Simulation summary

r2SCAN gives a neutral Zn vacancy in TlZnCl3 in C2/m (30-atom cell) a total magnetic moment per cell of 2 μB and a max. atomic spin moment m$_{s}$ of 0.290 μB.

r2SCAN gives the KTlO$_{2}$ (11$\bar{2}$0) surface in R$\bar{3}$m (film thickness 6.9 Å) a γ$_{surf}$ of 0.65 J m⁻².

WC gives the MgCd$_{2}$S$_{3}$ (100) surface in Cmc2$_{1}$ (film thickness 18.4 Å) (remark: doubtful: it includes the strain energy of another functional's geometry) a γ$_{surf}$ of 0.48 J m⁻².

PET-OMAD-S (machine-learned potential) predicts that Sr5Ca2 in C2/c has a mean atomic volume of 48.5 Å3/atom.

r2SCAN+rVV10 gives a neutral Ti vacancy defect (VTi) (site 2 of 2) in SrPbTi$_{2}$O$_{6}$ in C2/m (pure-element reservoirs, 40-atom supercell) an E$_{form}$ of 11.85 eV.

PET-MAD-S 1.6 (machine-learned potential) gives Ba$_{4}$Ag$_{8}$SnBiAs$_{6}$ in I$\bar{4}$2m a formation energy from the elements of -0.54 eV per atom.

HSE06 gives Cs2PtF4Cl2 in I4/mmm a computed band-gap energy of 3.80 eV.

r2SCAN gives the (100) surface of CoAl2TeO8 in Cmmm (9.2 Å film) a γ$_{surf}$ of 1.99 J m⁻².

PBEsol predicts that Ge substituting for Ga (GeGa) (site 2 of 2) in Ag$_{2}$CdZn$_{3}$Ga$_{2}$S$_{8}$ in P1 (1 in every 4 substituted) has a total magnetic moment per cell of 0.926 μB and a max. atomic spin moment m$_{s}$ of 0.163 μB.

PBEsol+D3 gives Bi substituting for Zn (BiZn) (site 3 of 4) in BeZn$_{4}$Te$_{5}$ in R3m (1 in every 16 substituted) (remark: doubtful: the moment doesn't fit the electron count, so bands are partly filled on this k-mesh) a total magnetic moment per cell of 0.640 μB and a max. atomic spin moment m$_{s}$ of 0.142 μB.

HSE06 gives Ga substituting for In (GaIn) in CuAu-ordered CuInS$_{2}$ in P$\bar{4}$m2 (1 in every 8 substituted) a ΔE$_{sub}$ of -0.30 eV.

HSE06 predicts that KH$_{8}$N$_{3}$ in C222$_{1}$ has a computed largest energy gap near the Fermi level of 3.614 eV and a computed occupied-unoccupied gap of 3.614 eV.

LDA predicts that Hg substituting for Al (HgAl) (6-fold site) in mullite-type Bi$_{2}$Al$_{4}$O$_{9}$ (1 in every 8 substituted) (remark: doubtful) has a total magnetic moment per cell of 0.500 μB and a max. atomic spin moment m$_{s}$ of 0.123 μB.

PBEsol gives Al substituting for Zn (4-fold site) in Sr3Cu3Zn8 in Immm (6.25% Al) an electronic density of states near the Fermi level (within about 0.4 eV) of 0.453 states/eV per atom.

r2SCAN+D3(BJ) gives Sb substituting for Te (SbTe) (site 1 of 4) in PtSTe in Pm (1 in every 8 substituted) a lattice constant a of 6.593 Å, a length of lattice vector b of 3.798 Å, a length of lattice vector c of 10.26 Å, a ⟨d$_{NN}$⟩ (dopant site, 3-fold coordination) of 2.649 Å and a ΔV$_{atom}$/V$_{atom}$ of -2.060 %.

GAM predicts that the (001) surface of HgSe in Pmmn (12.8 Å film) has a work function of 4.56 eV.

HISS predicts that the V$_{4}$Rh (001) surface in C2/m (film thickness 15.7 Å) (remark: doubtful: it includes the strain energy of another functional's geometry) has a γ$_{surf}$ of 3.04 J m⁻².

WC gives a neutral Ba vacancy defect (VBa) (next to 11 Ba and 1 La) in Ba$_{8}$La in I4/mmm (27-atom host supercell, La-rich regime) (remark: doubtful: it includes the strain energy of another functional's geometry) an E$_{form}$ of 2.25 eV.

LDA predicts that the Y$_{8}$Ti (100) surface in I4/mmm (film thickness 10.4 Å) has a work function of 3.16 eV.

HISS gives the V$_{4}$InC$_{2}$As (11$\bar{2}$0) surface in P$\bar{6}$m2 (film thickness 4.5 Å) an electronic density of states near the Fermi level (within about 0.2 eV) of 0.251 states/eV per atom.

HSE06 predicts that the V$_{5}$Ir$_{4}$Pt (101) surface in P4/mmm (film thickness 10.7 Å) has an electronic density of states near the Fermi level (within about 0.2 eV) of 0.510 states/eV per atom.

r2SCAN predicts that a neutral Ge vacancy defect (VGe) in Sr$_{2}$SnGe$_{2}$ in P4/mbm (pure-element reservoirs, 30-atom supercell) has an E$_{form}$ of 0.61 eV.

PBEsol gives In substituting for Sc (InSc) (8-fold site) in Sc$_{5}$Sb$_{3}$S in P6$_{3}$/mcm (In doping level: 3.33%) an electronic density of states near the Fermi level (within about 0.4 eV) of 0.683 states/eV per atom.

vdW-DF2 gives a (100) surface slab of Y$_{2}$Pd$_{2}$In (t ≈ 8 Å, outermost Pd atoms replaced with Ge) a work function of 3.85 eV.